Calculated properties

Calculations on an O atom (bonded to 1 In, 1 Ga and 2 Zn; 2.90 Å from the defect) at an O vacancy holding one H (charge -1; as H on metal; the missing O was bonded to 1 Ga and 2 Zn; nearest metals Ga at 1.7 Å, Zn at 1.9 Å, Zn at 2.1 Å, Ga at 3.2 Å and Ga at 3.6 Å) in a-InGaZnO4 with HSE06 on r2SCAN geometries (remark: such values missed their lab check; a learned potential made the glass; it may ionize in a larger cell; metals trap two of the electrons, and in HSE06 such forms are almost never as stable as charge +1) yield a C_Q(¹⁷O) of -2.81 MHz. Calculations on an O atom (bonded to 3 In and 1 Zn; 2.53 Å from the defect) at an O vacancy (charge +2; the missing O was bonded to 3 In and 1 Zn; nearest metals Zn at 2.1 Å, In at 2.4 Å, In at 2.7 Å, In at 2.8 Å and Ga at 3.2 Å) in amorphous mixed oxide of indium, gallium and zinc in the atomic proportions 4:1:1 with r²SCAN (remark: such values missed their lab check; a learned potential made the glass; includes a lasting rearrangement of the glass) yield a C_Q(¹⁷O) of 1.23 MHz and an asymmetry parameter η of the electric field gradient tensor of 0.45. Calculations on an O atom (bonded to 3 In at 2.12 to 2.17 Å) in non-crystalline In-Ga oxide of metal composition In:Ga = 3:1 (quenched structure 3, no defects) with HSE06 on r2SCAN geometries (remark: such values missed their lab check; a learned potential made the glass) yield a C_Q(¹⁷O) of 3.84 MHz.